- orthorhombic TiSiCSn (space group Pmn2$_{1}$): DFT (PBEsol) average DOS within approximately ±0.2 eV of the Fermi level 0.583 states/eV per atom